Calculated properties

GaAs(001)/VAu₂ interface
functional: r2SCAN with HSE06 band edges
remark: this method failed its lab check
n-type Schottky barrier: 0.70 eV
p-type Schottky barrier: 0.53 eV

tetragonal Sn(101)/rhombohedral NaN₃(011̄2)
functional: r2SCAN+rVV10 with HSE06 band edges
remark: this method failed a lab check: a barrier's change between two metals on one substrate
n-type Schottky barrier: 2.92 eV
p-type Schottky barrier: 2.31 eV

cubic ZrIr₃(110)/cubic La₂Zr₂O₇(110)
functional: r2SCAN+rVV10 with HSE06 band edges
remark: this method failed a lab check: a barrier's change between two metals on one substrate
n-type Schottky barrier: 1.99 eV
p-type Schottky barrier: 3.56 eV

MgRh on Ge(110)
functional: r2SCAN
interfacial energy γ: -0.22 J m-2

TaPd3 on Si(001)
functional: r2SCAN with HSE06 band edges
remark: this method failed its lab check
n-type Schottky barrier: 0.46 eV
p-type Schottky barrier: 0.66 eV

interface between Ba₃V and HfO₂
functional: r2SCAN
remark: a learned potential made the glass; this method failed a lab check: effective work function on HfO₂
metal gate effective work function: 3.242 eV

cubic BP(110) with a hexagonal Tc(101̄0) overlayer
functional: r2SCAN+rVV10
remark: this method failed a lab check: work of separation
work of interfacial separation: 3.87 J m-2

Y5Si3 on Si(111), with segregated Se
functional: r2SCAN with HSE06 band edges
remark: this method failed its lab check
n-type Schottky barrier: 0.28 eV
p-type Schottky barrier: 0.84 eV

monoclinic MoO₂(101̄)/tetragonal AlGaAs₂(100) [zincblende (110)]
functional: r2SCAN+rVV10 with HSE06 band edges
remark: this method failed a lab check: a barrier's change between two metals on one substrate
n-type Schottky barrier: 1.32 eV
p-type Schottky barrier: 0.43 eV

Nb₀.₈Ti₀.₂O₂.₄ on 4H-SiC
functional: dielectric-dependent PBE0
remark: a learned potential made the glass
theoretical E_g (insulator): 5.294 eV

H-terminated diamond(001)/Pt₃Sn interface
functional: r2SCAN
interfacial energy γ: 2.38 J m-2

hexagonal WS₂(0001) with a cubic YPd₃(111) overlayer
functional: r2SCAN+rVV10
remark: this method failed a lab check: work of separation
work of interfacial separation: 1.12 J m-2